Simulation summary

We ran PBE0-D3(BJ)//ωB97X-D3(BJ) on CF₂BrCF₂Br → CF₂BrCF₂ + Br (gas phase) (parent molecule: 1,2-dibromotetrafluoroethane) (remark: not checked against measurements) and found that its bond dissociation energy at 0 K is 2.75 eV.